Computed values

According to r2SCAN+D4, Al2Bi3Te3I2Br7 (Cm) (nonmagnetic calculation) has a density of 4.92 g cm⁻³.

At the DFT-r2SCAN level, NaRuO3 (sodium ruthenium oxide) (Fd-3m) shows a density of 4.45 g cm⁻³, an energy relative to competing phases of 51 meV atom⁻¹ and an atomization energy per atom of 4.51 eV/atom.

At the DFT-r2SCAN level, CsNaFe2S4 (cesium sodium iron sulfide) (P21) shows a density of 3.24 g cm⁻³, an energy relative to competing phases of 52 meV atom⁻¹ and an atomization energy per atom of 3.81 eV/atom.

According to r2SCAN+rVV10, Na2RuTaO6 (P21/c) has a density of 6.32 g cm⁻³, an energy relative to competing phases of 9 meV atom⁻¹ and an atomization energy per atom of 5.61 eV/atom.